Computed values

Task: estimate the r²SCAN result for the magnesium-carbon pair (Mg(Si)–C(i)) in 4H-carborundum (4H polytype, charge +1, Cs symmetry, atom: the defect's C, with 3 C and 1 Mg as neighbours).
Answer: highest single-atom vibrational wavenumber with all other atoms frozen 857 cm⁻¹, middle principal Einstein frequency of the atom with the rest of the lattice held fixed 647 cm⁻¹ and lowest vibrational wavenumber from the single-atom partial Hessian (all other atoms frozen) 548 cm⁻¹